First-principles data

| Crystal | Functional | Remark | Result |
|---|---|---|---|
| P63/mcm Hf5Ge3(10-10) on Fm-3m Co2FeAl(110) | r2SCAN+rVV10 | - | work of separation W_sep 3.99 J/m2; shortest nearest-neighbor distance across the interface 2.46 angstrom; Φ(Hf₅Ge₃) − Φ(Co₂FeAl) -1.14 eV |
| Ga(111) on a RbNdS₂(101̄4) substrate | r2SCAN+rVV10 | this method failed a lab check: work of separation | work of separation W_sep 0.74 J/m2 |
| ZrOS(100) on a LaOS(201) substrate | r2SCAN+rVV10 | - | work of separation W_sep 1.69 J/m2; shortest nearest-neighbor distance across the interface 1.95 angstrom; interfacial dipole shift 0.56 eV |
| Sc(0001) on top of W₂C(111) | r2SCAN+rVV10 | this method failed its lab check | work of separation W_sep 3.94 J/m2; adhesion work (no more than twice the surface energy of the metal) 3.00 J/m2; contact angle θ 0 degrees |
| In(110) on a trigonal Si₃N₄(101̄0) substrate | r2SCAN+rVV10 | this method failed a lab check: work of separation | work of separation W_sep 1.64 J/m2 |
| SrMg(100) on a MnIr(110) substrate | r2SCAN+rVV10 | - | work of separation W_sep 2.84 J/m2; shortest nearest-neighbor distance across the interface 2.59 angstrom; Φ(SrMg) − Φ(MnIr) -1.48 eV |
| TiSe₂(0001) on a NbP(101) substrate | r2SCAN+rVV10 | - | work of separation W_sep 0.93 J/m2; shortest nearest-neighbor distance across the interface 2.59 angstrom; Φ(TiSe₂) − Φ(NbP) 1.06 eV |
| YB₁₂(100) on a triclinic HfZrO₄(001) [baddeleyite (001)] substrate | r2SCAN+rVV10 | this method failed a lab check: work of separation | work of separation W_sep 2.42 J/m2 |
| TiSi(110) on a NbSe₂(0001) substrate | r2SCAN+rVV10 | - | work of separation W_sep 1.09 J/m2; shortest nearest-neighbor distance across the interface 2.42 angstrom; Φ(TiSi) − Φ(NbSe₂) -1.65 eV |
| InGaN₂(100) [wurtzite (11-20)] on a monoclinic Al₂O₃(100) substrate | r2SCAN+rVV10 | - | work of separation W_sep 0.81 J/m2; shortest nearest-neighbor distance across the interface 2.03 angstrom; interfacial dipole shift 0.22 eV |
| Pt₃Ge₂(100) on a SrSiO₃(111̄) substrate | r2SCAN+rVV10 | this method failed a lab check: work of separation | work of separation W_sep 0.74 J/m2 |
| CoSn₂(110) on a BaMg₂As₂(0001) substrate | r2SCAN+rVV10 | this method failed a lab check: work of separation | work of separation W_sep 1.01 J/m2 |
| hexagonal MoS₂(0001) on a SnSe₂(0001) substrate | r2SCAN+rVV10 | - | work of separation W_sep 0.26 J/m2; shortest nearest-neighbor distance across the interface 3.44 angstrom; interfacial dipole shift -0.01 eV |
| Sb₂Te₃(0001) on a ferroelectric orthorhombic HfO₂(100) substrate | r2SCAN+rVV10 | - | work of separation W_sep 0.35 J/m2; shortest nearest-neighbor distance across the interface 3.20 angstrom; interfacial dipole shift -0.45 eV |
| CuBSe₂(101) on a Sr₂TiO₄(001) substrate | r2SCAN+rVV10 | - | work of separation W_sep 0.71 J/m2; shortest nearest-neighbor distance across the interface 1.91 angstrom; interfacial dipole shift 2.19 eV |
| YAlO₃(100) on a Lu₂O₃(110) substrate | r2SCAN+rVV10 | - | work of separation W_sep 1.99 J/m2; shortest nearest-neighbor distance across the interface 2.14 angstrom; interfacial dipole shift 0.95 eV |
| 4H SiC(10-10) on R3m ZrCl2(0001) | r2SCAN+rVV10 | - | work of separation W_sep 0.32 J/m2; shortest nearest-neighbor distance across the interface 3.30 angstrom; interfacial dipole shift 0.51 eV |
| V₃Ge(110) on a BiTaO₄(110) substrate | r2SCAN+rVV10 | this method failed a lab check: work of separation | work of separation W_sep 4.44 J/m2 |
| CoAl(110) on top of MoB₂(101̄4) | r2SCAN+rVV10 | - | work of separation W_sep 3.70 J/m2; adhesion work (no more than twice the surface energy of the metal) 3.70 J/m2; contact angle θ 67 degrees; interface distance d_int 1.66 angstrom |
| Co₂FeAl(100) on a KMgF₃(100) substrate | r2SCAN+rVV10 | this method failed a lab check: work of separation | work of separation W_sep 1.11 J/m2 |
| LaGa₂(101̄1) on a Ta₄AlC₃(0001) substrate | r2SCAN+rVV10 | - | work of separation W_sep 2.92 J/m2; shortest nearest-neighbor distance across the interface 2.62 angstrom; Φ(LaGa₂) − Φ(Ta₄AlC₃) -1.20 eV |
| Pt₃Te₄(0001) on an In₂Se₃(101̄0) substrate | r2SCAN+rVV10 | this method failed a lab check: work of separation | work of separation W_sep 0.29 J/m2 |
| tetragonal PbTiO₃(100) on a CdZnTe₂(001) [zincblende (100)] substrate | r2SCAN+rVV10 | - | work of separation W_sep 0.63 J/m2; shortest nearest-neighbor distance across the interface 1.99 angstrom; interfacial dipole shift -0.92 eV |
| ScGe₂(021) on an YPd₃(110) substrate | r2SCAN+rVV10 | - | work of separation W_sep 3.24 J/m2; shortest nearest-neighbor distance across the interface 2.39 angstrom; Φ(ScGe₂) − Φ(YPd₃) 0.20 eV |
| I-4 ZnIn2Se4(100) on P4/nmm LaSF(001) | r2SCAN+rVV10 | - | work of separation W_sep 0.31 J/m2; shortest nearest-neighbor distance across the interface 3.19 angstrom; interfacial dipole shift -0.33 eV |
| LiI(100) on a BeTe(100) substrate | r2SCAN+rVV10 | - | work of separation W_sep 0.38 J/m2; shortest nearest-neighbor distance across the interface 2.39 angstrom; interfacial dipole shift -1.67 eV |
| NiGe(101) on a TaNi₂(112) substrate | r2SCAN+rVV10 | - | work of separation W_sep 3.70 J/m2; shortest nearest-neighbor distance across the interface 2.28 angstrom; Φ(NiGe) − Φ(TaNi₂) 0.89 eV |
| P-6m2 WC(11-20) on P42/mnm TaO2(100) | r2SCAN+rVV10 | - | work of separation W_sep 5.42 J/m2; shortest nearest-neighbor distance across the interface 2.13 angstrom; Φ(WC) − Φ(TaO₂) 0.39 eV |
| Fe(110) on top of Pb-terminated PbTiO₃(100) | r2SCAN+rVV10 | this method failed a lab check: a work of adhesion's change between two substrates | work of separation W_sep 1.19 J/m2; adhesion work (no more than twice the surface energy of the metal) 1.19 J/m2; contact angle θ 125 degrees |
| Ir(111) on Ta-ended TaN(0001) (ε-TaN structure) | r2SCAN+rVV10 | this method failed its lab check | work of separation W_sep 6.74 J/m2; adhesion work (no more than twice the surface energy of the metal) 5.81 J/m2; contact angle θ 0 degrees |
| AgGaSe₂(101) on a CdSnP₂(101) substrate | r2SCAN+rVV10 | - | ideal work of separation 0.89 J/m2; distance between the closest film and substrate atoms 2.39 angstrom; potential step due to the interface dipole 0.52 eV |
| NiGe(101) on a BaPd(010) substrate | r2SCAN+rVV10 | - | work of separation W_sep 1.59 J/m2; shortest nearest-neighbor distance across the interface 2.43 angstrom; Φ(NiGe) − Φ(BaPd) 2.69 eV |